AlSiTe (R-3m, no. 166) by DFT (r2SCAN) -> incompressibility 25 GPa
ZnIn2Se4 (Fd-3m, no. 227) by DFT (r2SCAN) -> incompressibility 64 GPa
Th4TiN5 (Immm, no. 71) by DFT-PBEsol -> incompressibility 194 GPa
Ba2MgH6 (P-3m1, no. 164) by r²SCAN+rVV10 -> incompressibility 38 GPa
TiSiO4 (Cmcm) by DFT (r2SCAN) -> incompressibility 126 GPa
Ti21Mo7N30 (P-31m) by DFT (r2SCAN) -> incompressibility 271 GPa
Pd2CuAg (P4/mmm, no. 123) by DFT (r2SCAN) -> incompressibility 153 GPa
Ag3TaTe4 (P-43m, no. 215) by DFT (r2SCAN) -> incompressibility 20 GPa